Task: estimate the r2SCAN+D3(BJ) result for gallium aluminum selenide (Ga5Al3Se8) (P3m1, no. 156).
Answer: lattice parameter a 3.751 angstrom and c-axis length 32.37 angstrom